## potassium sulphate in P3̄m1
r²SCAN+rVV10 results
formation energy: -2.07 eV per atom
experimental value: K2SO4 (arcanite, Pnma): formation enthalpy -1437.8 kJ/mol (298 K)